First-principles data

Compound	Symmetry	Functional	Result
PbCdSe$_2$O$_6$	R-3	r²SCAN	volume 15.4 Å³ per atom
Zn$_3$Fe$_2$Hf$_3$	P-62m	r²SCAN	electrons per atom (filled shells, Hf 5d) 3.4; band centre from the Fermi level (filled shells, Hf 5d) -2.32 eV; electrons per atom (filled shells, Fe 3d) 6.9; band centre from the Fermi level (filled shells, Fe 3d) -2.41 eV; electrons per atom (filled shells, Zn 3d) 9.9; band centre from the Fermi level (filled shells, Zn 3d) -7.46 eV